First-principles data

Within r2SCANh, ReSn3In3Si2O9 (space group #160) is found to have a magnetization M of 0.00 μB per atom.
Al5Ge3 (space group #51) was studied in r2SCAN, where its upshift of the highest-wavenumber Raman line at 1% compressive linear strain equals 16.1 cm-1.